First-principles data

| crystal | space group | theory | remark | enthalpy of mixing ΔH_mix from the C2 end members B5P2AsSb2 and B5P2AsBi2 [meV per atom] |
|---|---|---|---|---|
| B5P2AsBiSb | P1, #1 | HSE06 | doubtful: it includes the strain energy of another functional's geometry | 0.597 |